DFT results

[HSE06] diamond cubic Si [Fd-3m], Mg substitutional, most favourable atomic arrangement for each defect charge: transition level ε(2−/−) measured from the VBM = 0.79 eV, pressure coefficient of the (-1/-2) transition level relative to the valence band maximum = -3 meV/GPa, pressure coefficient of the (-1/-2) transition level relative to the conduction band, as depth below the CBM = -15 meV/GPa
[r²SCAN] tetragonal (P42/nmc) ZrO2 with Si on 6.25% of the cation sites, clamped to the polar phase's (001) plane at -1% biaxial strain, in its own lowest orientation, one quasi-random Zr30Si2O64 cell (remark: not checked against measurements; the tetragonal cell is distorted, and is tetragonal only on average): average ion-clamped dielectric constant ε∞ = 4.92
[r²SCAN] amorphous In-Ga mixed oxide with a molar In-to-Ga ratio of 1:1, O atom (neighbours In at 2.11 Å (which has 5 O), In at 2.21 Å (5 O), In at 2.21 Å (6 O), In at 2.34 Å (7 O); 2.97 Å from the defect) at an O vacancy holding two H (charge +1; as H2; the missing O was bonded to 1 In and 2 Ga; nearest metals Ga at 1.8 Å, In at 2.1 Å, Ga at 3.0 Å, Ga at 3.0 Å and Ga at 3.2 Å) (remark: not checked against measurements; a learned potential made the glass; it may ionize in a larger cell; this form is never the stable one in HSE06): ¹⁷O a_iso = -85.0 MHz, principal ¹⁷O hyperfine coupling constant of smallest magnitude = -71.0 MHz, principal ¹⁷O hyperfine coupling constant of intermediate magnitude = -72.0 MHz, largest-magnitude principal value of the ¹⁷O hyperfine tensor = -111 MHz
[HSE06] Y2Pt [Pnma], r2SCAN-optimized geometry with lattice parameters b < a < c: average carrier speed at the Fermi level = 3.10 ×10⁵ m/s
[r2SCAN+rVV10] initially bare NiSi(010), in the setting Pnma, whose b is the shortest axis, after adsorbing 10.6 Cl per nm², removal of one surface atom as SiCl4(g), 1.13 nm² cell (remark: not checked against measurements; a rebuilt layer, which a real surface needn't reach; an upper bound; the starting surface has a lower form): ΔE_rem (minimum over sites found, any ligands supplied by the surface) = 1.81 eV
[LDA on r2SCAN+rVV10 geometries] a shorted capacitor of polar (Pca21) Hf0.5Zr0.5O2 (111) between Ru(0001) electrodes, 6 cation planes thick, ordered alloy, hcp Ru strained to fit the film, abrupt single-domain model, polarization counted from cubic fluorite, with 1/2 O removed for each outermost cation at its top interface (remark: not checked against measurements; such voltages were far off in lab checks, mostly with the wrong sign): top-minus-bottom electron barrier asymmetry at D = 0, expressed as a voltage = -0.24 V
[PBE0-D3(BJ)//ωB97X-D3(BJ)] C–H bond in gas-phase CH (remark: not checked against measurements): D_0 = 3.41 eV
[dielectric-dependent r2SCAN hybrid on r2SCAN geometries] GaP [F-43m], Sn_Ga at the Ga core of the Lomer edge dislocation, Burgers vector 1/2⟨110⟩, line along ⟨110⟩, glide plane (001), core structure: 5/7 ring, one defect per 15.4 Å of line (remark: the same calculation in r2SCAN missed its lab check in Si; includes the potential of a charged line, which depends on the cell; the crystal between the cell's cores is strongly sheared): defect–dislocation binding energy for q = +1, positive for attraction = 0.96 eV